DFT results

According to PET-OMAD-S (machine-learned potential), ordered Sr5Ge1.5Si1.5 in #22 ((100) in-plane biaxial strain of -1.5%) has an energy difference ΔE with respect to the unstrained lattice of 1.995 meV/atom and a mean in-plane stress σ∥ (positive = tensile) of -0.848 GPa.
At the WC level, AlAgPtRu2 in #107 (uniaxially strained by +4.5% along [110], zero transverse strain) (remark: doubtful) shows an energy difference ΔE with respect to the unstrained lattice of 27.25 meV/atom.
According to MACE-MPA-0 (machine-learned potential), ordered Sn0.5Si0.5O2 in #65 ((010) in-plane biaxial strain of +1%) has an energy difference ΔE with respect to the unstrained lattice of 4.284 meV/atom and a mean in-plane stress σ∥ (positive = tensile) of 6.545 GPa.
According to Tersoff (force field), ordered Si0.125Ge0.875 in #215 ((111) in-plane biaxial strain of -0.8%) has an energy difference ΔE with respect to the unstrained lattice of 1.703 meV/atom and a mean in-plane stress σ∥ (positive = tensile) of -1.549 GPa.
According to MACE-MPA-0 (machine-learned potential), InCaRbP2 in #115 ((001) in-plane biaxial strain of +2.4%) has an energy difference ΔE with respect to the unstrained lattice of 4.685 meV/atom and a mean in-plane stress σ∥ (positive = tensile) of 0.875 GPa.
According to r²SCAN, a sheet of GeTe (-1% biaxial strain in its plane) has an energy difference ΔE with respect to the unstrained lattice of 1.724 meV/atom and a mean in-plane 2D stress (positive = tensile) of -0.491 N/m.
At the GGA-PBE level, InGa3As4 in Cm (-0.8% biaxial strain in the (100) plane) shows an energy difference ΔE with respect to the unstrained lattice of 1.463 meV/atom and a mean in-plane stress σ∥ (positive = tensile) of -1.107 GPa.
According to GGA-PBEsol, BaCaTi2O6 in Imm2 (-1% biaxial strain in the (100) plane) has an energy difference ΔE with respect to the unstrained lattice of 1.131 meV/atom and a mean in-plane stress σ∥ (positive = tensile) of -1.087 GPa.
According to GGA-PBE, Mg2GeSiO6 in #146 (applied [11-20]–[0001] shear of +1.5%) has an energy difference ΔE with respect to the unstrained lattice of 0.571 meV/atom and a shear stress component of 1.276 GPa.
At the MACE-MPA-0 (machine-learned potential) level, SnCuNi2 in #156 ((0001) in-plane biaxial strain of -1.5%) shows an energy difference ΔE with respect to the unstrained lattice of 5.724 meV/atom and a mean in-plane stress σ∥ (positive = tensile) of -4.626 GPa.
At the PET-OMAD-S+D3(BJ) (machine-learned potential) level, NaLiNb2O6 in R3 (+1.6% biaxial strain in the (11-20) plane) shows an energy difference ΔE with respect to the unstrained lattice of 3.861 meV/atom and a mean in-plane stress σ∥ (positive = tensile) of 3.413 GPa.
At the PET-OMat-S (machine-learned potential) level, CoFe7 in #229 ((001) in-plane biaxial strain of -1.2%) shows an energy difference ΔE with respect to the unstrained lattice of 2.419 meV/atom and a mean in-plane stress σ∥ (positive = tensile) of -2.852 GPa.